formula	case	method	remark	result
self-trapped holes (a peroxide at charge +2) in amorphous In-Ga-Zn oxide (In:Ga:Zn = 1:3:6)	on atoms within a few Å of an O site at the top of the valence band, originally bonded to Ga at 1.87 Å, Zn at 1.94 Å, Zn at 1.95 Å, Zn at 2.24 Å	DD-PBE0	a learned potential made the glass; not checked against measurements, and a related check on crystals missed; one site in one model	(+2/0) level's depth below the conduction band minimum 2.35 eV; (+2/0) level relative to the valence band maximum 1.60 eV
sapphire (Al2O3)	interstitial tungsten (W_i)	DD-RSH-CAM	a lower state may be missing; spin-orbit coupling matters here, and is left out; less sure for a partly filled d or f shell; an unsure finite-size correction; the host's gap may be too wide; the guest may have taken a host atom's site; this method missed its lab check	(+6/+5) level relative to the valence band maximum 2.04 eV; (+6/+5) level's depth below the conduction band minimum 7.94 eV
CpH adsorbed on Co/Si-terminated CoSi2(110)	-	r2SCAN+rVV10//rev-vdW-DF2	the same calculation in rev-vdW-DF2 missed its lab check on binding energies	adsorption Gibbs free energy ΔG_ads(T, p) at T = 200 °C and p = 10 Pa, harmonic approximation -0.47 eV; adsorption Gibbs free energy ΔG_ads(T, p) at T = 300 °C and p = 10 Pa, harmonic approximation -0.17 eV; adsorption Gibbs free energy ΔG_ads(T, p) at T = 400 °C and p = 10 Pa, harmonic approximation 0.11 eV
SnO2 (P42/mnm) with H on 1.56% of the O sites (8.6×10²⁰ cm⁻³)	periodic array of neutral dopants, at the undoped r2SCAN lattice, no spin-orbit coupling	LAK on r2SCAN geometries	not checked against measurements; the Fermi level is uncertain	E_F − E_C 0.894 eV
amorphous InGaZnO4 generated with a cooling rate of 270 K/ps	O atom (bonded to 1 In and 2 Ga; 3.56 Å from the defect) at interstitial H (charge +1; as a hydroxyl; nearest metals Zn at 2.6 Å, Zn at 2.6 Å, Zn at 2.7 Å, In at 2.9 Å and Ga at 3.1 Å)	r2SCAN	such values missed their lab check; a learned potential made the glass	¹⁷O quadrupolar coupling constant C_Q 5.38 MHz; electric-field-gradient (EFG) asymmetry η 0.67
gas-phase dissociative electron attachment e⁻ + GaMe(SMe) → GaMe + SMe⁻	-	B2GP-PLYP-D3(BJ)//ωB97X-D3(BJ)	not checked against measurements	reaction threshold energy from thermochemistry at 0 K 0.12 eV
SiH4 adsorbate on the clean (110) surface of niobium	coverage 0.81 per nm², reacted: split into SiH (on Nb) and 3 × H (on Nb), 3 Si-H bonds opened	RPBE	the same calculation in r2SCAN+rVV10 missed its lab check	reaction energy for chemisorption from the gas, with reaction at the surface (negative = exothermic) -3.02 eV
non-crystalline SiOCN with 11 atom % H (represented by Si40O40N18C10H14)	one CH4 molecule, bottleneck in one amorphous cell, ringed by 9 Si, 6 N and 3 O atoms, centred 1.74 Å from the closest atom of the unperturbed matrix, shortest contact d(H–H) = 1.84 Å	r2SCAN+rVV10	the glass is a bond-switching model	site-to-site jump distance across the barrier 5.2 Å; maximum displacement of any glass atom between the initial and final states of the hop 0.1 Å; single-jump E_a from the less stable side (coarser settings) 1.16 eV; ΔE‡ for that one hop from the deeper to the shallower site (coarser settings) 1.65 eV